Calculated properties

With r²SCAN+rVV10, we obtain for the reaction Ru(EtCp)2 → C14H17Ru* + H* (by C-H scission; Ru(EtCp)2 = bis(ethylcyclopentadienyl)ruthenium) at a full inhibitor layer of methoxytrimethylsilane (bound by SiMe3(OMe) → SiC4H11O* + ½ H2; 2.5 per nm²) on Ru(0001) (clean surface) (lateral cell area: 1.57 nm²) (remark: an unconfirmed saddle) a Bader net atomic charge of the reacting C at the saddle point of -0.14 e and a Bader net atomic charge of the reacting H at the saddle point of 0.00 e.
With r²SCAN+rVV10, we obtain for the reaction Hf(NMe2)4 → C8H23HfN4* + H* (by C-H scission; Hf(NMe2)4 = tetrakis(dimethylamido)hafnium) at a full inhibitor layer of benzotriazole (bound by benzotriazole → C6H5N3*; 2.0 per nm²) on W(110) (clean surface) (lateral cell area: 1.48 nm²) a Bader net atomic charge of the reacting C at the saddle point of 0.56 e and a Bader net atomic charge of the reacting H at the saddle point of -0.35 e.
Calculations on the reaction C4H7O* + H2O → butanal + OH* at a full inhibitor layer of butanal (bound by butanal → C4H7O* + ½ H2; 5.9 per nm²) on Mo(110) (clean surface) (lateral cell area: 1.54 nm²) with r²SCAN+rVV10 (remark: the reference surface relaxed to a lower form) yield a Bader net atomic charge of the reacting C at the saddle point of -0.19 e and a Bader net atomic charge of the reacting H at the saddle point of 0.48 e.
With r²SCAN+rVV10, we obtain for the reaction benzotriazole → C6H4N3* + H* (by C-H scission) on Cu(111) (clean surface) (lateral cell area: 0.88 nm²) a Bader net atomic charge of the reacting C at the saddle point of -0.17 e and a Bader net atomic charge of the reacting H at the saddle point of -0.08 e.